Q: What does r2SCAN with HSE06 band edges give for Ge$_\text{Si}$ in 4H-silicon carbide (Wyckoff position 2b, coordinated by 4 C at an average distance of 1.89 Å, chemical potentials referenced to the elemental phases (Δμ$_{i}$ = 0)) (remark: not checked against measurements)?
A: The defect formation energy E^f for a mid-gap Fermi level is 1.39 eV and the favoured charge state with the Fermi energy at the middle of the band gap is 0.00 e.

Task: estimate the r2SCAN with HSE06 band edges result for Si$_\text{i}$ in HZO (HfZrO$_{4}$) (space group Cmmm) (using elemental reference phases for the atomic chemical potentials) (remark: a lower state may be missing; an unsure finite-size correction; not checked against measurements).
Answer: defect formation energy E^f for a mid-gap Fermi level -1.59 eV and favoured charge state with the Fermi energy at the middle of the band gap 4 e

Task: estimate the r2SCAN with HSE06 band edges result for Ni on Sr's site in cubic SrTiO3 (space group Pm-3m) (with the pure elements as reservoirs) (remark: not checked against measurements).
Answer: defect formation energy E^f for a mid-gap Fermi level 6.38 eV and favoured charge state with the Fermi energy at the middle of the band gap 0.00 e

Q: What does r2SCAN with HSE06 band edges give for Si on Y's site in cubic Y2O3 (space group Ia-3) (on the 24d site with 6 O neighbours at a mean 2.28 Å, with the pure elements as reservoirs) (remark: not checked against measurements)?
A: The defect formation energy E^f for a mid-gap Fermi level is 3.53 eV and the favoured charge state with the Fermi energy at the middle of the band gap is 1 e.

Q: What does r2SCAN with HSE06 band edges give for F$_\text{i}$ in α-gallium(III) oxide (using elemental reference phases for the atomic chemical potentials) (remark: a lower state may be missing; not checked against measurements)?
A: The defect formation energy E^f for a mid-gap Fermi level is 1.44 eV and the favoured charge state with the Fermi energy at the middle of the band gap is 1 e.

Q: What does rev-vdW-DF2 with HSE06 band edges give for Cr$_\text{In}$ in InAl$_{7}$N$_{8}$ (space group Cm) (ordered alloy, chemical potentials referenced to the elemental phases) (remark: not checked against measurements)?
A: The defect formation energy E^f for a mid-gap Fermi level is -1.06 eV and the favoured charge state with the Fermi energy at the middle of the band gap is 1 e.

Task: estimate the rev-vdW-DF2 with HSE06 band edges result for La$_\text{Ga}$ in gallium antimonide (GaSb) (using elemental reference phases for the atomic chemical potentials) (remark: an unsure finite-size correction; not converged with the cell's size; not checked against measurements).
Answer: defect formation energy E^f for a mid-gap Fermi level -0.12 eV and favoured charge state with the Fermi energy at the middle of the band gap 0.00 e

Q: What does HSE06 give for substitutional cerium on the germanium site in argutite (GeO2) (with the pure elements as reservoirs) (remark: a hybrid suits this metal reservoir poorly; not checked against measurements)?
A: The defect formation energy E^f for a mid-gap Fermi level is -2.69 eV, the favoured charge state with the Fermi energy at the middle of the band gap is 0.00 e and the formation energy E$_{f}$ of the defect with charge 0 for a Fermi level at the top of the valence band is -2.69 eV.

Task: estimate the HSE06 result for Ga on Al's site in Al7BN8 (space group Cm) (an ordered alloy, on the 4b site with 4 N neighbours at a mean 1.90 Å, with the pure elements as reservoirs) (remark: not checked against measurements).
Answer: defect formation energy E^f for a mid-gap Fermi level 1.86 eV, favoured charge state with the Fermi energy at the middle of the band gap 0.00 e, formation energy E$_{f}$ of the defect with charge +2 for a Fermi level at the top of the valence band 0.46 eV and formation energy E$_{f}$ of the defect with charge 0 for a Fermi level at the top of the valence band 1.86 eV

Q: What does HSE06 give for P$_\text{As}$ in In$_{3}$AlAs$_{4}$ (space group P$\bar{4}$3m) (ordered alloy, chemical potentials referenced to the elemental phases) (remark: not checked against measurements)?
A: The defect formation energy E^f for a mid-gap Fermi level is -0.03 eV, the favoured charge state with the Fermi energy at the middle of the band gap is 0.00 e and the formation energy E$_{f}$ of the defect with charge 0 for a Fermi level at the top of the valence band is -0.03 eV.

Task: estimate the rev-vdW-DF2 with HSE06 band edges result for P$_\text{Zr}$ in monoclinic zirconium dioxide (space group P2$_{1}$/c) (using elemental reference phases for the atomic chemical potentials) (remark: not checked against measurements).
Answer: defect formation energy E^f for a mid-gap Fermi level 6.40 eV and favoured charge state with the Fermi energy at the middle of the band gap 1 e

Task: estimate the rev-vdW-DF2 with HSE06 band edges result for Pd$_\text{Si}$ in β-silicon nitride (space group P6$_{3}$/m) (using elemental reference phases for the atomic chemical potentials) (remark: not checked against measurements).
Answer: defect formation energy E^f for a mid-gap Fermi level 7.89 eV and favoured charge state with the Fermi energy at the middle of the band gap -1 e

Q: What does HSE06 give for Cd$_\text{In}$ in bixbyite indium(III) oxide (space group Ia$\bar{3}$) (Wyckoff position 24d, 6 O neighbors, mean distance 2.19 Å, chemical potentials referenced to the elemental phases (Δμ$_{i}$ = 0)) (remark: a lower state may be missing; not checked against measurements)?
A: The defect formation energy E^f for a mid-gap Fermi level is 3.04 eV, the favoured charge state with the Fermi energy at the middle of the band gap is -1 e and the formation energy E$_{f}$ of the defect with charge -1 for a Fermi level at the top of the valence band is 4.34 eV.

Task: estimate the rev-vdW-DF2 with HSE06 band edges result for C on Ta's site in B-Ta2O5 (space group C2/c) (with the pure elements as reservoirs) (remark: not checked against measurements).
Answer: defect formation energy E^f for a mid-gap Fermi level 7.67 eV and favoured charge state with the Fermi energy at the middle of the band gap -1 e

Task: estimate the r2SCAN+rVV10 with HSE06 band edges result for Br on Se's site in GeAsSe (space group Pnna) (with the pure elements as reservoirs) (remark: not checked against measurements).
Answer: defect formation energy E^f for a mid-gap Fermi level 0.57 eV and favoured charge state with the Fermi energy at the middle of the band gap 1 e

Task: estimate the HSE06 result for Cr$_\text{Ge}$ in zinc-blende GeSi (using elemental reference phases for the atomic chemical potentials) (remark: a hybrid suits this metal reservoir poorly; not checked against measurements).
Answer: defect formation energy E^f for a mid-gap Fermi level 2.44 eV, favoured charge state with the Fermi energy at the middle of the band gap 0.00 e, formation energy E$_{f}$ of the defect with charge 0 for a Fermi level at the top of the valence band 2.44 eV and formation energy E$_{f}$ of the defect with charge -1 for a Fermi level at the top of the valence band 3.09 eV